First-principles data

Formula	Symmetry	Functional	Remark	Result
KTlOsF6	C2	r2SCAN	-	mean spins with what they induce (Os) 2 μB
Ti3NbS6	R-3	r2SCAN	-	mean spins with what they induce (Nb) 1.13 μB
BaCo2(AsO4)2	R-3	r2SCAN+U	-	mean spins with what they induce (Co) 3 μB
MnMoSe4	Cm	r2SCAN	With all its spins parallel, the crystal lies 40 meV per spin above this order in r2SCAN+rVV10, which is far less than in the model. So its spins don't follow the model, and none of these values can be relied on	mean spins with what they induce (Mn) 2.45 μB; mean spins with what they induce (Mo) 0.93 μB
Mn2CrO6	P-31m	r2SCAN	-	mean spins with what they induce (Mn) 2.85 μB; mean spins with what they induce (Cr) 1.87 μB
C4H4CoN2O6V2	C2/c	r2SCAN+rVV10	-	mean spins with what they induce (Co) 3 μB
Na3Sr2OsO6	C2/m	r2SCAN	-	mean spins with what they induce (Os) 3 μB
V2NiGa	Immm	r2SCAN	With all its spins parallel, the crystal lies 40 meV per spin above this order in r2SCAN, which is far less than in the model. So its spins don't follow the model, and none of these values can be relied on	mean spins with what they induce (V) 1.39 μB
Tm6ReO12	R-3	r2SCAN	-	mean spins with what they induce (Re) 1 μB
TlCoVCl6	C2	r2SCAN+U+rVV10	-	mean spins with what they induce (Co) 3 μB; mean spins with what they induce (V) 2 μB
Li2BaCoO4	I-42m	r2SCAN+U	-	mean spins with what they induce (Co) 5 μB
Tb3ReO7	Amm2	r2SCAN	With all its spins parallel, the crystal lies 131 meV per spin above this order in r2SCAN, which is far more than in the model. So its spins don't follow the model, and none of these values can be relied on	mean spins with what they induce (Re) 1.86 μB
Ca3VI8	R-3m	r2SCAN+U+rVV10	-	mean spins with what they induce (V) 3 μB
EuNi(OH)2Cl2	P3m1	r2SCAN+U	-	mean spins with what they induce (Eu) 6.99 μB; mean spins with what they induce (Ni) 1.99 μB
Mn2FeSbO6	P21/c	r2SCAN	-	mean spins with what they induce (Mn) 4.92 μB; mean spins with what they induce (Fe) 4.85 μB
NbMn4Ir	F-43m	r2SCAN	-	mean spins with what they induce (Mn) 2.91 μB